Computed values

Formula & Symmetry & Functional & Result \\
\hline
Mg4S2SeTe & C2/m & HSE06 & computed smallest direct gap 1.684 eV \\
Rb$_{6}$H$_{4}$IBr & No. 12 & HSE06 & computed smallest direct gap 4.261 eV; isotropic shear modulus μ (Hill approximation) 6.63 GPa; Young's modulus E in the Hill approximation 16.44 GPa; Hill-averaged Poisson ratio 0.241; isotropic aggregate V$_{P}$ 2.562 km s⁻¹; polycrystalline shear wave velocity 1.497 km s⁻¹ \\
HgP$_{2}$ & No. 33 & DD-PBE0+SOC & computed smallest direct gap 1.751 eV \\
Si3Ge2Sn & I-4m2 & HSE06 & computed smallest direct gap 0.799 eV \\